| formula | symmetry | case | theory | cell volume per atom [Å³ per atom] |
|---|---|---|---|---|
| Ti3ReS5Se3 | P3m1 | - | PBE+D3(BJ) | 19.1 |
| PdAu | R-3m | +0.75% isotropic strain within the (0001) plane | EAM (force field) | 15.9 |